crystal & symmetry & system & functional & remark & result \\
\hline
Mg3Sc2SiO8 & Cm, no. 8 & - & DD-r2SCANH & - & calculated widest gap near the Fermi level 7.186 eV; calculated gap between filled and empty levels 7.186 eV \\
barium bismuth oxide & R3, no. 146 & neutral vacant Ba site (site 2 of 2), supercell of 30 atoms & DFT (PBEsol) & doubtful & net spin moment of the cell 0.250 μB; largest spin moment on one atom 0.033 μB \\
palladium monotelluride & R-3m, no. 166 & neutral H at an interstitial site, 28-atom supercell, Te-rich conditions & optB86b-vdW & doubtful: it includes the strain energy of another functional's geometry & formation energy 1.03 eV \\
TiCrCl6 & - & sheet & DFT (r2SCAN) & - & magnetic moment 0.50 μB/atom \\
NaLiZnO2 & P3m1, no. 156 & - & DFT (r2SCAN) & - & lattice constant a 3.272 Å; lattice constant c 5.774 Å; density 3.948 g/cm³; mean distance to the nearest neighbour 2.043 Å; mean distance from Zn to its 4 nearest neighbours 1.998 Å \\
FeMoO4Cl & P4/nmm, no. 129 & 2D sheet, 2L & optB88-vdW & not the ground state & largest spin moment on one atom 3.848 μB \\
Ca2Au4InAl3 & P-4m2, no. 115 & neutral vacant Al site (5-fold site), 30 atoms per supercell, pure elements as reference & DFT (PBEsol) & doubtful & formation energy 1.48 eV \\
VPdTe4 & - & 2D sheet & hybrid DFT (HSE06) & doubtful & work function 4.61 eV \\
(11-20)-oriented Zr3C surface & R-3m, no. 166 & t_film = 9.7 Å & DFT-LDA & - & density of states within about 0.2 eV of the Fermi level 1.202 states/eV per atom \\
VHfTaC3 & I4mm & (110) surface, 8.8 Å film & DFT (r2SCAN) & - & surface energy 1.36 J/m2 \\
(1 1 0)-oriented Fe3Pt2Ni surface & P4/mmm, no. 123 & t_film = 7.5 Å & hybrid DFT (HSE06) & - & calculated band gap 0.00 eV \\
Co2RhNiAgAl5 & Amm2, no. 38 & - & SCAN & - & calculated band gap 0.00 eV \\